gaseous Ge(SH)4⁻, doublet, anion of: tetrakis(sulfanyl)germane by ωB97X-D3(BJ) -> shortest centre–ligand Ge–S bond distance 2.281 Å, longest center-to-ligand Ge–S distance 2.433 Å, S-Ge-S bond angle (min.) 91 degrees, maximum S-Ge-S angle 162 degrees